monoclinic HfO2 in P21/c, Sn on Hf's site next to a vacancy of O, on the O site with 3 Hf neighbours at a mean 2.08 Å, net spin 1 μB at charge +1 and 0 μB at charge 0 by HISS + one-dimensional multiphonon theory with HSE06 coupling (remark: one charge is never the lowest (negative U); the host also self-traps holes; such values missed their lab check badly, and real capture can be far faster) → direct nonradiative multiphonon hole capture cross section at T = 300 K, initial charge state 0 3.2e-23 cm²